Calculations on oxygen-site carbon in monoclinic HfO2 (P2_1/c) (on the O site with 4 Hf neighbours at a mean 2.20 Å, net spin 1 μB at charge -1 and 0 μB at charge -2) with HISS (remark: one charge is never the lowest (negative U); such barriers missed their lab check, and real ones can be far lower) yield a classical capture barrier from the configuration-coordinate curves (electron capture at charge -1) of 0.85 eV and a Marcus capture barrier (electron capture at charge -1) of 0.82 eV.